Simulation summary

| crystal | space group | system | experiment | method | remark | result |
|---|---|---|---|---|---|---|
| Ga2InFe6Ti3 | Immm | - | - | GGA-PBEsol | - | ΔEf -0.3 eV/atom |
| PbCa2 | Fm-3m | - | PbCa2 (PbCl2 type, Pnma): band gap = 0.46 eV | r2SCAN+D3(BJ) | - | calculated electronic band gap 0.9 eV |
| AlBiSbInO6 | R3 | pressure: 2 GPa | - | GGA-PBEsol | - | wavenumber of the lowest-lying optical phonon at the Brillouin zone centre (negative if imaginary) 91.36 cm-1; average high-frequency dielectric constant 5.856; long-wavelength refractive index n∞ averaged over polarisation directions 2.420; optical anisotropy Δn (ne − no) -0.107 |
| SbI3Br2Cl6 | P-1 | at 6 GPa | - | DFT-LDA | without LO-TO splitting | highest phonon wavenumber at q = 0 (without LO–TO splitting) 350 cm-1 |
| AgKO2 | C2/c | - | - | DFT-LDA | - | highest phonon frequency at q = 0 for the cell used in the calculation 601.9 cm-1 |
| AlZn2AgTe4 | I-42m | pressure: 1.5 GPa | - | HSE | without LO-TO splitting | highest phonon wavenumber at q = 0 (without LO–TO splitting) 326 cm-1 |
| ZnPd2Ba | R-3m | - | - | r²SCAN | - | ΔEf -0.6 eV/atom |
| MoZrHfTe6 | P3m1 | - | - | r²SCAN | - | density of states within about 0.2 eV of the Fermi energy 0.380 states/eV per atom |